Computed values

crystal	symmetry	system	method	mean lattice thermal conductivity at 300 K by the Boltzmann equation in a learned potential [W/(m K)]	lattice thermal conductivity in its best direction at 300 K by the Boltzmann equation in a learned potential [W/(m K)]	lattice thermal conductivity in its worst direction at 300 K by the Boltzmann equation in a learned potential [W/(m K)]	ratio of the best direction's lattice thermal conductivity to the worst's at 300 K by the Boltzmann equation in a learned potential	mean lattice thermal conductivity with one isotope of each element at 300 K by the Boltzmann equation in a learned potential [W/(m K)]	mean width of the phonons, as a share of their frequency, at 300 K by the Boltzmann equation in a learned potential [%]
CaBeO2	#152	temperature: 300	Boltzmann equation in PET-MAD, on a structure that the potential relaxed and DFT didn't	8.39	9.35	7.91	1.18	8.47	1.88
Li3BaYCd2Sb4	#11	temperature: 300	Boltzmann equation in PET-MAD, on a structure that the potential relaxed and DFT didn't	1.16	1.33	0.94	1.41	1.17	4.72